Formula  Space group  Case  Functional  Result  lab value
Zr4Mo2C3  P3m1  keeping the Ta4Mo2C3 lattice  DFT-HSE06  calculated energy gap 0.00 eV  -
ordered Mg0.5Hg0.25Zn0.25S  R3m  -  vdW-DF-cx  calculated smallest direct gap 1.256 eV  -
BaNi3Si  P4/nmm  -  PBEsol+DMFT  largest persistent d-electron local moment in the paramagnet 0.135 μ_B; largest instantaneous d-shell magnetic moment 0.948 μ_B; quasiparticle mass enhancement 1.513  -
Ir2Co7Ni  P3m1  -  r²SCAN-L  net magnetization 1.33 μB per atom  -
Ag2HgSnS4  Ama2  -  DFT-HSE06  calculated energy gap 0.68 eV  Ag2HgSnS4 (wurtzite-stannite, Pmn21): band gap = 1.32 eV
AlB2-type CrB2  -  -1.5% isotropic strain within the (0001) plane  LDA (VWN)  net magnetization 0.19 μB per atom  -
AgCuIn  P-6m2  -  DFT-r2SCAN  volume 17.1 Å³/atom  -
NiAg2Cu4  R3m  -  DFT-PBEsol  volume 12.9 Å³/atom  -